{"compound": "KFeBO4", "space_group": "P21/c, #14", "method": "r2SCAN+U", "density [g/cm³]": 2.62, "energy above competing phases [meV/atom]": 114}
{"compound": "Na2PtSe2", "space_group": "Cmc21, #36", "method": "r2SCAN+rVV10", "density [g/cm³]": 6.01, "cohesive energy [eV/atom]": 3.70}
{"compound": "RbLi4Br5", "space_group": "P21, #4", "method": "r2SCAN+rVV10", "density [g/cm³]": 3.05, "energy above competing phases [meV/atom]": 36, "cohesive energy [eV/atom]": 3.22}
{"compound": "EuYScZrO6", "space_group": "P21, #4", "method": "DFT-r2SCAN", "density [g/cm³]": 6.07, "energy above competing phases [meV/atom]": 23, "cohesive energy [eV/atom]": 7.00}
{"compound": "GeNBr", "space_group": "P21, #4", "method": "r2SCAN+rVV10", "density [g/cm³]": 4.08}
{"compound": "SbAsTe2I2", "space_group": "C2/m, #12", "method": "r2SCAN+rVV10", "density [g/cm³]": 5.78, "energy above competing phases [meV/atom]": 5, "cohesive energy [eV/atom]": 2.49}
{"compound": "Mn3Fe5As4", "space_group": "P4mm, #99", "method": "DFT-r2SCAN", "density [g/cm³]": 7.10, "energy above competing phases [meV/atom]": 17, "cohesive energy [eV/atom]": 3.94, "states at Fermi level [per eV per atom]": 0.27}
{"compound": "potassium hexachloroniobate(IV)", "space_group": "P21/c, #14", "method": "DFT-r2SCAN", "density [g/cm³]": 2.49, "energy above competing phases [meV/atom]": -44, "cohesive energy [eV/atom]": 3.68}
{"compound": "CuMg2GaS4", "space_group": "Pc, #7", "method": "r2SCAN+rVV10", "density [g/cm³]": 3.15, "energy above competing phases [meV/atom]": 49, "cohesive energy [eV/atom]": 4.04}
{"compound": "Na2Bi2Ga2O7", "space_group": "P-3, #147", "method": "DFT-r2SCAN", "density [g/cm³]": 5.79, "energy above competing phases [meV/atom]": 44, "cohesive energy [eV/atom]": 4.20}
{"compound": "MnGa2", "space_group": "C2/m, #12", "method": "r2SCAN+rVV10", "density [g/cm³]": 6.91, "cohesive energy [eV/atom]": 3.27, "states at Fermi level [per eV per atom]": 0.346}
{"compound": "CsHg2Br5", "space_group": "I4/mcm, #140", "method": "r2SCAN+rVV10", "density [g/cm³]": 5.26, "energy above competing phases [meV/atom]": 67, "cohesive energy [eV/atom]": 2.09}
{"compound": "NaPrCr2O6", "space_group": "Cmmm, #65", "method": "DFT-r2SCAN", "density [g/cm³]": 5.64, "energy above competing phases [meV/atom]": 98, "states at Fermi level [per eV per atom]": 0.29}
{"compound": "β-mercury(II) chromate", "method": "DFT-r2SCAN", "density [g/cm³]": 5.85, "cohesive energy [eV/atom]": 3.87, "measured": "HgCrO4 (monoclinic): density = 6.06 g/cm³ (298 K)"}
{"compound": "AcPtGe", "space_group": "I41md, #109", "method": "DFT-r2SCAN", "density [g/cm³]": 11.11, "energy above competing phases [meV/atom]": -67, "cohesive energy [eV/atom]": 5.53, "states at Fermi level [per eV per atom]": 0.57}
{"compound": "MgZr2Be2", "space_group": "P4/mbm", "method": "DFT-PBE", "density [g/cm³]": 4.43, "energy above competing phases [meV/atom]": 67, "cohesive energy [eV/atom]": 4.33, "states at Fermi level [per eV per atom]": 0.78}
{"compound": "AgLaO2", "space_group": "R-3m, #166", "method": "DFT-r2SCAN", "density [g/cm³]": 5.95, "energy above competing phases [meV/atom]": 23, "cohesive energy [eV/atom]": 5.49}
{"compound": "BaS2O3", "space_group": "P-1, #2", "method": "r2SCAN+rVV10", "density [g/cm³]": 3.71, "cohesive energy [eV/atom]": 4.82}
{"compound": "Lu2Ir5B4", "space_group": "Fmmm", "method": "DFT-r2SCAN", "density [g/cm³]": 15.16, "energy above competing phases [meV/atom]": -3, "cohesive energy [eV/atom]": 7.06, "states at Fermi level [per eV per atom]": 0.28}
{"compound": "chromium oxide hydroxide", "space_group": "Pnma, #62", "method": "r2SCAN+U+rVV10", "density [g/cm³]": 4.37, "energy above competing phases [meV/atom]": 5, "measured": "density = 4.286 g/cm³ (bracewellite, X-ray density)"}
{"compound": "BaZnAl", "space_group": "Pnma", "method": "r2SCAN+rVV10", "density [g/cm³]": 4.96, "energy above competing phases [meV/atom]": 61, "cohesive energy [eV/atom]": 2.78, "states at Fermi level [per eV per atom]": 0.70}
{"compound": "Na2MgSn", "space_group": "Cmcm, #63", "method": "DFT-PBE", "density [g/cm³]": 2.63, "energy above competing phases [meV/atom]": 74, "cohesive energy [eV/atom]": 1.85, "states at Fermi level [per eV per atom]": 0.15}
{"compound": "CrV3O8", "space_group": "Cm, #8", "method": "r2SCAN+U", "density [g/cm³]": 4.67, "energy above competing phases [meV/atom]": 22}
{"compound": "tin(II) selenide", "space_group": "P4/nmm, #129", "method": "vdW-DF-cx", "density [g/cm³]": 6.15, "energy above competing phases [meV/atom]": 153, "measured": "SnSe (Pnma): density = 6.18 g/cm³ (theoretical (fully dense) density)"}
{"compound": "TlAuF4", "space_group": "P31", "method": "DFT-r2SCAN", "density [g/cm³]": 7.11, "energy above competing phases [meV/atom]": 64, "cohesive energy [eV/atom]": 3.04}
{"compound": "MnSn2O6", "space_group": "P42/mnm", "method": "r2SCAN+U", "density [g/cm³]": 6.43, "energy above competing phases [meV/atom]": 35}
{"compound": "BiB2AsO6", "space_group": "P1, #1", "method": "DFT-r2SCAN", "density [g/cm³]": 5.14, "energy above competing phases [meV/atom]": 47, "cohesive energy [eV/atom]": 5.38}
{"compound": "barium thorium oxide", "space_group": "Imma, #74", "method": "DFT-r2SCAN", "density [g/cm³]": 7.56, "cohesive energy [eV/atom]": 6.92, "measured": "BaThO3 (phase not stated): density = 7.66 g/cm³"}
{"compound": "PdSiO2F2", "space_group": "Cmcm", "method": "r2SCAN+rVV10", "density [g/cm³]": 4.13, "energy above competing phases [meV/atom]": 128, "cohesive energy [eV/atom]": 5.05}
{"compound": "LiCrTeS", "space_group": "I41md, #109", "method": "DFT-PBE", "density [g/cm³]": 4.75, "energy above competing phases [meV/atom]": 61, "cohesive energy [eV/atom]": 3.51}
{"compound": "CsKAgSb", "space_group": "P21/m, #11", "method": "r2SCAN+rVV10", "density [g/cm³]": 4.53, "energy above competing phases [meV/atom]": -3, "cohesive energy [eV/atom]": 2.41}
{"compound": "RbBaBi", "space_group": "Pnma, #62", "method": "DFT-r2SCAN", "density [g/cm³]": 4.97, "energy above competing phases [meV/atom]": 7, "cohesive energy [eV/atom]": 2.60}